First-principles data

ordered CdSe$_{0.25}$S$_{0.75}$ (P$\bar{4}$3m); PBE; formation energy per atom -0.63 eV atom⁻¹